[PBEsol] L10 IrNb, Na_Ir defect, 1 in 16: electronic density of states near the Fermi level (within about 0.4 eV) = 0.766 states/eV per atom
[r²SCAN+D3(BJ)] monoclinic SnZrHf2S8 (C2/m), sheet, 1 layer: valence band maximum below the vacuum level = 6.87 eV
[PBEsol] tetragonal HfY4N5 (I4/m), B_N defect (next to 2 Hf and 4 Y), 1 in 15: ΔE_sub = 4.21 eV
[PBEsol] tetragonal Ga3Co4V (I4/mmm), (100)-oriented surface, 4.0 Å film: electron work function = 4.95 eV
[HSE06] tetragonal In3S4 (I41/amd), Ti_In defect (4-fold site), 1 in 12: net magnetic moment of the simulation cell (spin only) = 2.422 μB, largest local magnetic moment (spin contribution) = 1.457 μB
[TM] tetragonal trititanium aluminide (I4/mmm), Pb_Al defect, 1 in 9 (remark: doubtful: it includes the strain energy of another functional's geometry): ΔE_sub = 0.61 eV
[r2SCAN] rhombohedral Mo3Si5C8 (R3m): formation enthalpy = 0.08 eV per atom
[PBEsol] hexagonal BiCuSr (P63/mmc), Pd_Cu defect, 1 in 8: theoretical electronic gap between occupied and empty levels = 0.000 eV
[LDA] LaCrF6 (Fm-3m), neutral Cr-on-La antisite, 32-atom cell (remark: doubtful): net magnetic moment of the simulation cell (spin only) = 9 μB, largest local magnetic moment (spin contribution) = 3.015 μB
[PBEsol] trigonal In3Pd2 (P-3m1), Y_Pd defect, 8.33% Y: electronic density of states near the Fermi level (within about 0.4 eV) = 0.337 states/eV per atom
[r²SCAN+rVV10] trigonal PtSn2Se6 (P-31m), Sb_Se defect, 1 in 18: a-axis lattice constant = 6.610 Å, unit-cell edge length c = 5.901 Å, ⟨d_NN⟩ (dopant site, 3-fold coordination) = 2.825 Å, volumetric strain based on volume per atom = -1.784 %
[r²SCAN+SOC] tetragonal Al2LaSi2 (I4/mmm), V_Al^{0} defect, 45-atom cell: electronic density of states near the Fermi level (within about 0.4 eV) = 0.417 states/eV per atom
[PBEsol] Mn2Fe5Co (I4mm), (100) surface, 9.8 Å film: electronic density of states near the Fermi level (within about 0.2 eV) = 1.177 states/eV per atom, degree of spin polarisation around E_F = 17.42 %, largest local magnetic moment (spin contribution) = 2.748 μB
[BEEF-vdW] YScAgCu (P4mm), Cd substituting for Cu, 1 in 8: ΔE_sub = 0.19 eV
[PBEsol] monoclinic Ba2GeO2S2 (P21/m), (010)-oriented surface, 6.1 Å film: theoretical smallest valence-to-conduction band gap at the same k-point = 3.317 eV
[r2SCAN] rhombohedral Ga4CoRu2Sc (R-3m), (11-20)-oriented surface, 10.6 Å film: average nearest-neighbor distance ⟨d_NN⟩ = 2.518 Å, slab thickness between the outermost nuclei = 9.162 Å, shortest nearest-neighbor distance = 2.447 Å
[MS1] MgP2 (Cmce): theoretical largest E_g near the Fermi energy = 1.171 eV, theoretical electronic gap between occupied and empty levels = 1.171 eV
[r²SCAN+D3(BJ)] trigonal Ni3IrSe8 (P-3m1), sheet, 1 layer: electronic density of states near the Fermi level (within about 0.2 eV) = 0.537 states/eV per atom
[mBEEF] rhombohedral NaGeCl3 (R3c), V_Cl^{0} defect, 30-atom cell: net magnetic moment of the simulation cell (spin only) = 1 μB, largest local magnetic moment (spin contribution) = 0.369 μB
[r2SCAN] BaCu4As2 (R-3m), neutral Cu vacancy (13-fold site), 28-atom cell: electronic density of states near the Fermi level (within about 0.4 eV) = 0.260 states/eV per atom
[r2SCAN] tetragonal zinc titanium nitride (I-42d), P_N defect, 1 in 16: ΔE_sub = 2.14 eV
[SOGGA] rhombohedral ScCaSe2 (R-3m), (10-10)-oriented surface, 4.5 Å film: electron work function = 3.02 eV
[MS-B86bl] V2AlN (P63/mmc), neutral V vacancy, 32-atom cell: electronic density of states near the Fermi level (within about 0.4 eV) = 0.610 states/eV per atom
[r2SCAN] rhombohedral Pd3Co2 (R-3m), V_Pd^{0} defect (next to 3 Co and 9 Pd), 35-atom cell (remark: doubtful: the cells may differ in a second way, such as a distortion that only some of them made, so their differences needn't come from the stated change): largest host-atom relaxation distance = 0.164 Å
[PBEsol] monoclinic PdCo13 (Cm): a-axis lattice constant = 9.097 Å, cell length b = 2.498 Å, unit-cell edge length c = 13.47 Å
[r²SCAN+D3(BJ)-ATM] Na2Ti6O13 (C2/m), neutral O vacancy (site 1 of 7), 42-atom cell, from the pure elements: formation enthalpy = 6.14 eV
[HSE06] orthorhombic Ga5AgCa6 (Cmmm), (100)-oriented surface, 7.7 Å film: theoretical energy gap = 0.00 eV
[HSE06+D3(BJ)] triclinic Re2SSeTe2 (P-1), sheet, 1 layer: theoretical smallest valence-to-conduction band gap at the same k-point = 1.688 eV, hole eff. mass (directional harmonic avg.) = 2.486 m_e
[r2SCAN] tetragonal Au2RhSc (I4/mmm), (100)-oriented surface, 7.8 Å film: electronic density of states near the Fermi level (within about 0.2 eV) = 0.508 states/eV per atom
[rVV10] rhombohedral Ga3InSe3S (R3m), Ga_Se^{0} defect (site 1 of 3), 32-atom cell (remark: doubtful: the moment doesn't fit the electron count, so bands are partly filled on this k-mesh): theoretical electronic gap between occupied and empty levels = 0.000 eV
[MACE-MPA-0 (machine-learned potential)] tetragonal MgCs2I4 (I4/mmm): formation enthalpy = -1.48 eV per atom
[HSE06] monoclinic Pd5Pt2Fe2 (C2/m), (100)-oriented surface, 8.2 Å film (remark: doubtful: it includes the strain energy of another functional's geometry): surface formation energy = 1.72 J m⁻²